DFT results

| Formula | Space group | Method | Result |
|---|---|---|---|
| tribasic sodium phosphate (Na₃PO₄) | Pmn2₁ | DFT (r2SCAN) | single-particle level of the hole polaron measured from the VBM 2.38 eV; hole self-trapping energy 1.00 eV |
| anti-Ruddlesden-Popper Ba₄Bi₂O | - | DD-RSH-CAM | computed DD-RSH-CAM band gap 1.12 eV |
| Ca₂(O₂)F₂ | P3̄m1 | r2SCAN+rVV10 | smallest energy separation to the next band among states near the valence band maximum 0.00 eV; splitting between the spin-up and spin-down valence band maxima 0.00 eV; vertical energy spacing from the valence band edge to the next band below 0.10 eV |
| LiAlZrO₄ (001) | Imma | DFT (r2SCAN) | specific surface energy 1.11 J m⁻² |